Formula & Case & Method & Result \\
\hline
rhombohedral Bi₂Te₃ & lanthanum atom occupying a bismuth lattice site & r2SCAN+rVV10 & Bader charge of the La atom (defect charge 0) 1.73 e \\
LaF₃ (0001) & top La atom (originally bonded to 9 F) carrying 2 OH (the surface has 2 F fewer), cell area 1.33 nm² & r2SCAN+rVV10 & Bader charge of the La atom 2.37 e; total Bader charge of the ligands -1.49 e; outward displacement of the La atom 0.02 Å; length of the La atom's shortest bond to the surface 2.42 Å; number of the La atom's remaining bonds to the surface 7 \\
LaCl3(10-10) & top La atom (originally bonded to 8 Cl) carrying 2 OH (the surface has 2 Cl fewer), 1.96 nm² cell & r2SCAN+rVV10 & Bader charge of the La atom 2.18 e; total Bader charge of the ligands -1.44 e; outward displacement of the La atom -0.30 Å; length of the La atom's shortest bond to the surface 2.83 Å; number of the La atom's remaining bonds to the surface 6 \\